DFT results

| Crystal | Symmetry | System | Theory | Remark | Result |
|---|---|---|---|---|---|
| Ba₃SrNb₂O₉ | No. 176 | (0001) face | r²SCAN | - | semilocal ionisation energy 3.57 eV; semilocal electron affinity -0.69 eV |
| AlTi₃N₂ MAX phase | - | (101̄2) face | r²SCAN | - | work function 3.47 eV |
| DyCuSi | No. 194 | (101̄2) face | r²SCAN | - | adsorption energy of whole NH3 in r2SCAN -1.12 eV |
| Cu4ZrTe4 | I-42m | (001) surface | r²SCAN | - | surface energy 0.46 J/m² |
| MgHg4Te5 | I-4m2 | neutral Hg vacancy, Hg-rich | r²SCAN+rVV10 | - | defect formation energy 1.17 eV |
| PaOsAl₂ | No. 225 | - | r²SCAN | - | density 11.23 g/cm³; energy above competing phases 416 meV/atom; cohesive energy 5.57 eV/atom |
| Ba₈Sr₇Bi₈CdIn₈O₄₈ | No. 1 | - | HSE06 | - | net moment 0.00 μB per atom |
| Na₁₅Ba₁₂AgAs₁₆ | No. 8 | - | r²SCAN+rVV10 | - | density 4.56 g/cm³; energy above competing phases 5 meV/atom; cohesive energy 3.15 eV/atom |
| ZrTiAl | No. 194 | (101̄2) face | r²SCAN | - | surface energy 1.93 J/m² |
| CoNi3Si4 | Pm | - | GGA-PBEsol | - | shear modulus 82 GPa; Young's modulus 216 GPa |
| WMo2O6 | P42/mnm | (210) surface | r²SCAN+U | - | surface energy 1.54 J/m² |
| Dy₅Si₂BO₁₃ | No. 11 | - | r²SCAN | 4f moments left out | net moment 0.00 μB per atom |
| La2FeGaO6 | P21/c | neutral La vacancy, La-rich | r²SCAN | - | defect formation energy 10.30 eV |
| Bi₂O₂(SO₄) | No. 15 | - | HSE06 | - | volume 13.3 Å³ per atom |
| ZrCu₄Ag | No. 216 | - | r²SCAN | - | energy of formation -0.16 eV per atom |
| LiMoO2(PO4) | Pna21 | - | HSE06 | - | calculated least direct gap 4.13 eV |